DFT results

Si(111) with one H on each top Si atom, etch step (*Si)Si(OH)3 + H2O(g) → *SiH + Si(OH)4(g) (H2O breaking the last Si-Si back bond), in-plane supercell area: 1.15 nm2
functional: rev-vdW-DF2//r2SCAN+rVV10
remark: not checked against measurements; the reference surface relaxed to a lower form
adsorption energy before reaction (negative if bound): -0.46 eV
energy of the separated products relative to the separated reactants: -0.73 eV
energy of the adsorbed products relative to the separated reactants, before desorption: -0.97 eV
product desorption energy: 0.24 eV

α-cristobalite SiO2(101) with 4.9 single silanols per nm², etch step (*O)SiF3 + H2(g) → *OH + SiHF3(g) (H2 breaking the last Si-O back bond; once the site has reacted with 2 HF), 1.63 nm² cell
functional: r2SCAN+rVV10
remark: not checked against measurements
reactant adsorption energy (negative if bound): -0.06 eV
E<sub>rxn</sub> (non-interacting products minus non-interacting reactants): 1.21 eV
reaction energy ΔE<sub>r</sub> (free reactants to adsorbed products, desorption excluded): 0.95 eV
desorption energy of the gas-phase product: 0.25 eV

hydrogen-passivated silicon (001) surface with 2×1 periodicity, reaction PH3(g) + H* → PH2* + H2(g) (exchange with a surface group; the two bonds swap partners) at a surface Ge atom next to Ge, 2.36 nm² simulation cell
functional: r2SCAN+rVV10
remark: not checked against measurements
adsorption energy before reaction (negative if bound): -0.19 eV
reaction energy with both reactants and products at infinite separation: -0.31 eV
E(adsorbed products) − E(separated reactants), before desorption: -0.34 eV
desorption energy of the gaseous product: 0.03 eV